Simulation summary

crystal, case, method, result
"the second transition state in the aqueous cleavage of the In-O bond of In(OH)2(H2O)-OGa(OH)2(H2O) (a cluster model of an oxide of In, Ga, Zn or Sn, such as IGZO or ITO) by HF with H3O⁺", "3 further explicit waters, etchant at 1 mol/L, its parts already together, a path on which the metal first binds the new group; at this point: In-O breaks", B3LYP-D4/C-PCM, In–O(leaving group) distance 2.732 Å; modulus of the imaginary frequency ω_i 91 cm^-1
first transition state in the aqueous cleavage of the In-O bond of In(OH)2(H2O)-OSi(OH)3 (a cluster model of a silicate of In) by H2O2 (keeping its O-O bond), "3 further explicit waters, etchant at 1 mol/L, a path on which the metal first binds the new group; at this point: In-O forms", B3LYP-D4/C-PCM, In–O(leaving group) distance 2.105 Å; modulus of the imaginary frequency ω_i 81 cm^-1; length of the partially formed In-O bond 3.054 Å; forming bond–leaving group bond angle 69 deg
In₂O₃ cluster model In(OH)₂(H₂O)-OIn(OH)₂(H₂O) in the intermediate state of its In–O bond-breaking reaction with H₂PO₄⁻ in water, "3 further explicit waters, etchant at 1 mol/L, a path on which the metal first binds the new group; at this point: with the bond whole and a new group other than water on the metal", B3LYP-D4/C-PCM, In–O(leaving group) distance 2.178 Å